Calculated properties

cubic boron nitride, C–vacancy complex (C<sub>N</sub>–V<sub>B</sub>), charge -1, nearly C3v symmetry, atom: the defect's C, with 3 B as neighbours by HSE06 at r2SCAN's lattice → Einstein frequency along the stiffest axis (all other atoms fixed) 997 cm-1
monoclinic gallia, substitutional Be impurity at the Ga site (Be<sub>Ga</sub>), charge 0, at a 4-fold site of Ga, Cs symmetry, atom: the defect's Be, with 4 O as neighbours by r2SCAN → Einstein frequency along the stiffest axis (all other atoms fixed) 689 cm-1, middle principal Einstein frequency of the atom with the rest of the lattice held fixed 630 cm-1, lowest vibrational wavenumber from the single-atom partial Hessian (all other atoms frozen) 367 cm-1